DFT results

At the LDA level, a (110)-oriented tetragonal Hf2Ru surface (P4/mmm, tetragonal) (4.5 Å thick) shows a density of states within about 0.2 eV of the Fermi level of 0.968 states/eV per atom.

According to HSE12s, a neutral oxygen interstitial defect in rhombohedral PtCu6 (R-3, rhombohedral) (calculated in a cell of 28 atoms) has a density of states within about 0.4 eV of the Fermi level of 0.200 states/eV per atom.

At the GGA-PBEsol level, a (100)-oriented tetragonal rubidium silver bismuth chloride surface (I4/m, tetragonal) (3.7 Å thick) shows an electron affinity of 5.27 eV.

According to GGA-PBEsol, monoclinic LaPd2Sn2 (C2/m, monoclinic) has a volume of 22.5 Å³ per atom.